Relaxed structures from a DFT study of a recoiling O atom in MgO (Fm-3m); bonded to 6 Mg, 184-atom cell at 0 K, 40° from pointing at a bonded neighbour, on a line that passes 0.9 Å from the Mg atom 3.5 Å ahead

They can include metastable forms, forms that only their symmetry keeps from distorting, and reference structures, such as a clean host or a free molecule. Many lattices were held, and may come from another functional. Learned potentials proposed many of the starting structures, and made any amorphous part.

A supercell after a recoil (92 Mg and 92 O atoms), relaxed in r2SCAN:
184
Lattice="-10.4877 4.1951 6.2926 2.0975 2.0975 12.5853 0 12.5853 4.1951" pbc="T T T"
O -2.015 2.216 2.032
Mg 0.055 2.207 2.049
O 0.063 4.305 2.049
O -4.111 2.219 4.129
Mg -2.019 2.219 4.13
O 0.074 2.214 4.144
Mg -4.127 4.325 4.129
O -2.024 4.314 4.137
Mg 0.074 4.317 4.142
O -4.121 6.42 4.13
Mg -2.033 6.411 4.145
O 0.082 10.616 4.142
O 0.068 6.407 4.156
O -2.04 8.516 4.154
Mg 0.053 8.508 4.161
O -2.009 2.216 6.228
Mg 0.086 2.213 6.22
O -8.31 4.313 6.221
Mg -6.205 4.316 6.218
O -4.108 4.317 6.225
Mg -2.003 4.311 6.225
O 0.083 4.314 6.232
Mg -8.315 6.407 6.202
O -6.207 6.414 6.213
Mg -4.11 6.413 6.228
O -2.015 6.414 6.235
Mg 0.085 6.414 6.237
Mg -6.209 8.506 6.226
O -4.122 8.518 6.23
Mg -2.02 8.513 6.23
O 0.079 8.514 6.243
Mg -4.125 10.611 6.231
O -2.019 10.609 6.232
Mg 0.078 10.61 6.237
O -4.078 12.709 6.223
Mg -2.01 12.698 6.23
O 0.078 12.699 6.235
O 0.091 2.217 8.314
Mg -8.301 4.31 8.327
O -6.202 4.315 8.311
Mg -4.106 4.316 8.32
O -2.01 4.317 8.32
Mg 0.075 4.316 8.317
Mg -6.186 6.428 8.308
O -4.106 6.419 8.321
Mg -2.013 6.414 8.334
O 0.081 6.416 8.327
O -6.205 8.519 8.316
Mg -4.1 8.521 8.32
O -2.013 8.516 8.325
Mg 0.081 8.512 8.341
Mg -6.243 10.621 8.328
O -4.118 10.619 8.322
Mg -2.006 10.605 8.32
O 0.086 10.609 8.327
O -6.226 12.713 8.316
Mg -4.106 12.709 8.334
O -2.008 12.705 8.331
Mg 0.09 12.706 8.336
Mg -6.222 14.813 8.303
Mg -8.325 8.485 8.364
O -8.323 10.53 8.406
Mg -8.328 12.705 8.476
Mg 0.102 2.227 10.406
Mg -6.208 4.344 10.392
O -4.104 4.329 10.401
Mg -2.01 4.329 10.417
O 0.093 4.316 10.407
Mg -8.314 6.412 10.439
O -6.203 6.436 10.402
Mg -4.112 6.424 10.425
O -2.013 6.421 10.417
Mg 0.087 6.409 10.415
Mg -6.208 8.512 10.404
O -4.109 8.521 10.415
Mg -2.013 8.514 10.415
O 0.075 8.514 10.417
Mg -8.314 10.579 10.442
O -6.209 10.613 10.428
Mg -4.112 10.609 10.42
O -2.019 10.612 10.418
Mg 0.067 10.612 10.409
Mg -6.196 12.705 10.441
O -4.11 12.709 10.425
Mg -2.012 12.706 10.433
O 0.086 12.703 10.429
Mg -8.312 14.824 10.433
O -6.212 14.805 10.415
Mg -4.099 14.808 10.412
O -8.311 8.497 10.452
O -8.311 12.708 10.466
O -6.204 4.394 12.435
Mg -4.106 4.32 12.502
O -2.001 4.319 12.502
Mg 0.084 4.308 12.502
O -8.309 6.415 12.523
Mg -6.202 6.433 12.486
O -4.103 6.436 12.505
Mg -2.01 6.413 12.515
O 0.064 6.394 12.513
Mg -8.311 8.511 12.519
O -6.21 8.521 12.513
Mg -4.111 8.526 12.507
O -2.021 8.52 12.512
Mg 0.046 8.489 12.523
O -8.31 10.61 12.53
Mg -6.216 10.612 12.52
O -4.116 10.617 12.52
Mg -2.035 10.623 12.514
O 0.041 10.612 12.52
Mg -8.317 12.707 12.534
O -6.209 12.706 12.521
Mg -4.115 12.713 12.528
O -2.02 12.712 12.518
Mg 0.069 12.718 12.529
O -8.308 14.806 12.519
Mg -6.207 14.8 12.501
O -4.108 14.805 12.508
Mg -2.005 14.805 12.508
Mg -1.994 4.337 14.604
O -4.039 4.397 14.601
Mg -8.312 6.419 14.615
Mg -4.088 6.446 14.594
O -2.001 6.438 14.613
Mg 0.075 6.422 14.621
O -6.206 6.454 14.608
O -8.309 8.514 14.612
Mg -6.208 8.528 14.61
O -4.108 8.527 14.609
Mg -2.007 8.532 14.607
O 0.064 8.515 14.63
Mg -8.322 10.615 14.622
O -6.212 10.613 14.616
Mg -4.116 10.617 14.618
O -2.025 10.621 14.617
Mg 0.057 10.614 14.65
O -8.307 12.71 14.622
Mg -6.203 12.692 14.606
O -4.117 12.709 14.611
Mg -2.021 12.716 14.61
O 0.081 12.711 14.614
Mg -8.316 14.803 14.599
O -6.211 14.805 14.571
Mg -4.091 14.823 14.587
O -1.992 14.809 14.586
O -8.31 16.895 14.617
Mg -6.203 14.812 16.561
O -4.041 14.814 16.629
O -8.297 6.409 16.708
Mg -6.205 6.418 16.726
O -4.119 6.423 16.711
Mg -8.293 8.503 16.695
O -6.206 8.51 16.704
Mg -4.112 8.512 16.696
O -8.301 10.601 16.708
Mg -6.204 10.599 16.704
O -4.12 10.615 16.714
Mg -2.026 10.616 16.714
Mg -8.306 12.703 16.727
O -6.21 12.716 16.723
Mg -4.114 12.723 16.714
O -2.017 12.71 16.713
Mg 0.077 12.713 16.717
O -8.299 14.804 16.721
Mg -2.003 14.804 16.669
O 0.087 14.803 16.706
Mg -8.294 16.911 16.721
O -5.809 15.208 18.395
Mg -8.312 6.418 18.823
O -8.316 8.5 18.802
Mg -8.338 10.581 18.82
O -6.216 10.571 18.809
O -8.39 12.629 18.819
Mg -6.237 12.557 18.835
O -4.132 12.724 18.811
Mg -8.451 14.789 18.814
Mg -3.969 14.826 18.793
O -8.293 16.892 18.81
Mg -6.198 17.047 18.779
O -6.615 14.398 19.227
Mg -8.32 12.71 20.933
Mg -8.305 16.888 20.912
O -6.212 16.896 20.897
O -8.383 14.802 20.994

A supercell after a recoil (92 Mg and 92 O atoms), relaxed in r2SCAN:
184
Lattice="-10.4877 4.1951 6.2926 2.0975 2.0975 12.5853 0 12.5853 4.1951" pbc="T T T"
O -1.999 2.24 2.027
Mg 0.076 2.232 2.021
O 0.066 4.333 2.031
O -4.108 2.238 4.135
Mg -2.017 2.223 4.129
O 0.077 2.224 4.131
Mg -4.128 4.325 4.132
O -2.022 4.32 4.131
Mg 0.077 4.317 4.12
O -4.119 6.408 4.126
Mg -2.034 6.408 4.135
O 0.071 6.417 4.128
O -2.026 8.514 4.127
Mg 0.077 8.522 4.118
O 0.08 10.608 4.126
O -2.011 2.222 6.231
Mg 0.074 2.218 6.216
O -8.316 4.308 6.222
Mg -6.214 4.316 6.242
O -4.109 4.319 6.231
Mg -2.005 4.309 6.222
O 0.078 4.315 6.218
Mg -8.332 6.404 6.188
O -6.212 6.378 6.219
Mg -4.108 6.406 6.228
O -2.021 6.412 6.227
Mg 0.073 6.408 6.222
Mg -6.226 8.368 6.228
O -4.128 8.52 6.224
Mg -2.012 8.502 6.224
O 0.076 8.506 6.212
Mg -3.963 10.615 6.231
O -1.975 10.609 6.227
Mg 0.098 10.599 6.218
Mg -1.981 12.734 6.226
O 0.086 12.704 6.227
O -4.034 12.782 6.23
O -5.801 11.017 6.624
O 0.075 2.215 8.322
Mg -8.305 4.3 8.325
O -6.205 4.31 8.332
Mg -4.108 4.312 8.325
O -2.021 4.314 8.324
Mg 0.069 4.314 8.313
Mg -6.207 6.397 8.343
O -4.119 6.416 8.326
Mg -2.02 6.412 8.331
O 0.066 6.408 8.315
Mg -8.331 8.527 8.312
O -6.211 8.529 8.315
Mg -4.115 8.529 8.326
O -2.015 8.509 8.316
Mg 0.072 8.508 8.298
O -8.305 10.613 8.316
Mg -1.991 10.628 8.348
O 0.084 10.608 8.321
Mg -8.287 12.707 8.321
Mg -4.098 12.72 8.327
O -1.994 12.719 8.334
Mg 0.089 12.706 8.329
O -4.034 10.618 8.398
O -6.202 12.783 8.402
Mg -6.204 14.822 8.36
Mg -6.186 10.628 8.47
Mg 0.066 2.21 10.426
Mg -6.22 4.316 10.425
O -4.121 4.316 10.42
Mg -2.028 4.314 10.419
O 0.06 4.308 10.413
Mg -8.322 6.414 10.429
O -6.212 6.41 10.43
Mg -4.118 6.418 10.431
O -2.03 6.412 10.417
Mg 0.053 6.412 10.412
O -8.311 8.521 10.418
Mg -6.212 8.497 10.42
O -4.12 8.507 10.422
Mg -2.02 8.51 10.406
O 0.063 8.506 10.41
Mg -8.319 10.615 10.426
Mg -4.089 10.611 10.437
O -1.999 10.609 10.44
Mg 0.075 10.607 10.418
O -8.313 12.705 10.421
Mg -6.201 12.731 10.443
O -4.102 12.716 10.44
Mg -2.011 12.709 10.439
O 0.08 12.708 10.424
Mg -8.314 14.801 10.419
O -6.208 14.824 10.444
Mg -4.094 14.815 10.422
O -6.21 10.61 10.457
Mg -4.12 4.317 12.499
O -2.026 4.316 12.51
Mg 0.079 4.309 12.505
O -8.318 6.41 12.516
Mg -6.228 6.405 12.527
O -4.127 6.404 12.512
Mg -2.033 6.405 12.508
O 0.063 6.408 12.511
Mg -8.316 8.511 12.507
O -6.224 8.502 12.513
Mg -4.127 8.504 12.505
O -2.028 8.504 12.51
Mg 0.054 8.504 12.519
O -8.319 10.605 12.513
Mg -6.218 10.605 12.522
O -4.117 10.603 12.514
Mg -2.02 10.605 12.519
O 0.076 10.607 12.519
Mg -8.317 12.696 12.506
O -6.218 12.706 12.517
Mg -4.115 12.712 12.525
O -2.015 12.708 12.524
Mg 0.082 12.704 12.511
O -8.31 14.798 12.512
Mg -6.208 14.799 12.513
O -4.111 14.807 12.52
Mg -2.011 14.807 12.526
Mg -1.998 4.332 14.61
O -4.118 4.351 14.613
Mg -8.316 6.409 14.618
O -6.225 6.404 14.614
Mg -4.124 6.407 14.611
O -2.02 6.415 14.611
Mg 0.073 6.42 14.618
O -8.327 8.501 14.608
Mg -6.235 8.493 14.617
O -4.123 8.483 14.587
Mg -2.022 8.5 14.602
O 0.07 8.512 14.619
Mg -8.329 10.601 14.613
O -6.233 10.589 14.596
Mg -4.123 10.571 14.584
O -2.017 10.602 14.603
Mg 0.081 10.603 14.608
O -8.34 12.7 14.588
Mg -6.252 12.688 14.594
O -4.124 12.697 14.576
Mg -2.005 12.699 14.609
O 0.08 12.701 14.616
Mg -8.314 14.797 14.606
O -6.219 14.802 14.607
Mg -4.128 14.812 14.6
O -2.029 14.797 14.623
O -8.312 16.894 14.622
O -4.127 10.53 16.627
O -6.306 12.69 16.633
Mg -4.135 12.682 16.561
O -8.317 6.405 16.713
Mg -6.216 6.406 16.72
O -4.12 6.413 16.715
Mg -8.341 8.495 16.702
O -6.229 8.49 16.698
Mg -4.12 8.494 16.671
O -8.345 10.592 16.701
Mg -6.233 10.593 16.692
Mg -2.033 10.605 16.697
Mg -8.352 12.689 16.694
O -2.03 12.702 16.719
Mg 0.083 12.709 16.709
O -8.328 14.801 16.715
Mg -6.235 14.779 16.715
O -4.125 14.79 16.72
Mg -2.025 14.803 16.734
O 0.081 14.797 16.711
Mg -8.324 16.902 16.716
O -6.221 16.891 16.716
O -4.537 12.301 18.406
Mg -8.312 6.417 18.82
O -8.336 8.492 18.799
O -6.299 10.537 18.798
Mg -8.339 10.582 18.804
O -8.363 12.703 18.813
Mg -6.379 12.68 18.804
Mg -8.328 14.813 18.809
O -6.21 14.789 18.813
Mg -4.113 14.955 18.821
O -8.314 16.897 18.811
Mg -6.221 16.901 18.804
Mg -8.327 12.719 20.931
O -8.31 14.803 20.906
Mg -8.306 16.898 20.911
O -6.214 16.901 20.905
